{"compound": "stannite Cu2ZnGeTe4", "system": "Ti(Zn), 1 of 4 replaced", "method": "vdW-DF2", "remark": "doubtful", "total magnetization of the cell [μB]": 0.496, "largest atomic spin magnetic moment [μB]": 0.389}
{"compound": "CsKSiH6", "space_group": "F-43m", "system": "neutral H(i), 72-atom supercell", "method": "r2SCAN+D3(BJ)-ATM", "total magnetization of the cell [μB]": 1, "largest atomic spin magnetic moment [μB]": 0.046}
{"compound": "Ag2FeGeSe4", "space_group": "Pmn2_1", "system": "neutral Ge(i), 32-atom supercell", "method": "r2SCAN", "total magnetization of the cell [μB]": 0.012, "largest atomic spin magnetic moment [μB]": 3.290}
{"compound": "Sr2CaI6", "system": "neutral Va(Ca) in a sheet, 45-atom supercell", "method": "PBEsol", "total magnetization of the cell [μB]": 2, "largest atomic spin magnetic moment [μB]": 0.396}
{"compound": "ordered AlAs0.75Sb0.25", "space_group": "I2_12_12_1", "system": "Sn(Sb), 1 of 4 replaced", "method": "vdW-DF2", "remark": "doubtful", "total magnetization of the cell [μB]": 0.176, "largest atomic spin magnetic moment [μB]": 0.038}
{"compound": "ScGeNbO6", "space_group": "P42nm", "system": "Fe substituting for Ge, 25% Fe", "method": "r2SCAN+rVV10", "total magnetization of the cell [μB]": 4, "largest atomic spin magnetic moment [μB]": 3.259}
{"compound": "BaMg2FeH8", "space_group": "P-3m1", "system": "neutral Va(H) (1-fold site), 36-atom supercell", "method": "PBEsol", "total magnetization of the cell [μB]": 1, "largest atomic spin magnetic moment [μB]": 0.369}
{"compound": "Cs2MnF2Cl4", "space_group": "I4/mmm", "system": "neutral H interstitial, 36-atom cell", "method": "optPBE-vdW", "total magnetization of the cell [μB]": 13, "largest atomic spin magnetic moment [μB]": 2.887}
{"compound": "MgAl2O4", "space_group": "I41/amd", "system": "Se substituting for Al, 1 in 8", "method": "PBEsol", "total magnetization of the cell [μB]": 0.999, "largest atomic spin magnetic moment [μB]": 0.403}
{"compound": "wurtzite CdSe", "space_group": "P63mc", "system": "Nb substituting for Cd, 25% Nb", "method": "LDA (VWN)", "remark": "doubtful: the moment doesn't fit the electron count, so bands are partly filled on this k-mesh", "total magnetization of the cell [μB]": 2.365, "largest atomic spin magnetic moment [μB]": 1.368}
{"compound": "NiIn2GeO6", "space_group": "R3", "system": "Fe(Ge), 1 of 4 replaced", "method": "PBEsol", "remark": "doubtful: the cell isn't fully relaxed", "total magnetization of the cell [μB]": 10, "largest atomic spin magnetic moment [μB]": 2.209}
{"compound": "YTiSi2O7", "space_group": "C2", "system": "neutral Va(O) (site 4 of 4), 33-atom supercell", "method": "r2SCAN+D3(BJ)", "total magnetization of the cell [μB]": 3, "largest atomic spin magnetic moment [μB]": 0.769}
{"compound": "In4NP2As", "space_group": "P1", "system": "Fe substituting for In (site 3 of 4), 1 in 16", "method": "PBEsol", "remark": "doubtful: the moment doesn't fit the electron count, so bands are partly filled on this k-mesh", "total magnetization of the cell [μB]": 4.667, "largest atomic spin magnetic moment [μB]": 3.246}
{"compound": "Li2MnI5", "space_group": "Cm", "system": "neutral Va(I) (site 1 of 4), 32-atom supercell", "method": "r2SCAN", "total magnetization of the cell [μB]": 17, "largest atomic spin magnetic moment [μB]": 4.368}
{"compound": "GdVO4", "space_group": "I4_1/amd", "system": "Bi(V), 1 of 6 replaced", "method": "PBEsol+SOC", "remark": "doubtful", "total magnetization of the cell [μB]": 41.73, "largest atomic spin magnetic moment [μB]": 6.745, "magnitude of the largest atomic orbital magnetic moment [μB]": 0.014}
{"compound": "RbSO2H", "space_group": "C2/m", "system": "Ba(Rb) (5-fold site), 1 of 8 replaced", "method": "r2SCAN", "total magnetization of the cell [μB]": 1, "largest atomic spin magnetic moment [μB]": 0.320}
{"compound": "Pb3SnS4", "space_group": "Amm2", "system": "As substituting for S (next to 3 Pb and 2 Sn), 1 in 12", "method": "HSE06", "remark": "doubtful", "total magnetization of the cell [μB]": 0.250, "largest atomic spin magnetic moment [μB]": 0.040}
{"compound": "Ba2OsHO6", "space_group": "Cm", "system": "La(Ba), 1 of 10 replaced", "method": "r2SCAN+D3(BJ)", "remark": "not the ground state", "total magnetization of the cell [μB]": 6, "largest atomic spin magnetic moment [μB]": 0.647}
{"compound": "LiMnO2", "space_group": "Fddd", "system": "Zn(Li), 1 of 8 replaced", "method": "PBEsol", "total magnetization of the cell [μB]": 0.993, "largest atomic spin magnetic moment [μB]": 3.556}
{"compound": "Na2CdGeO4", "space_group": "I-4", "system": "neutral Va(Ge), 40-atom supercell", "method": "PBEsol", "total magnetization of the cell [μB]": 4, "largest atomic spin magnetic moment [μB]": 0.910}
{"compound": "BaCrO4", "space_group": "Pnma", "system": "V substituting for Cr, 1 in 8", "method": "r2SCAN", "total magnetization of the cell [μB]": 1, "largest atomic spin magnetic moment [μB]": 0.653}
{"compound": "Pt3SeS5", "system": "Cu(Pt) (next to 6 S) in a sheet, 1 of 9 replaced", "method": "PBEsol", "total magnetization of the cell [μB]": 1, "largest atomic spin magnetic moment [μB]": 0.240}
{"compound": "CrPt6Cu", "space_group": "Fm-3m", "system": "neutral Cr(Cu), 32-atom supercell", "method": "LDA", "remark": "doubtful", "total magnetization of the cell [μB]": 11.81}
{"compound": "V3MnGa2C2", "space_group": "P3m1", "system": "Ti(Mn), 1 of 4 replaced", "method": "PBEsol", "remark": "doubtful", "total magnetization of the cell [μB]": 4.621}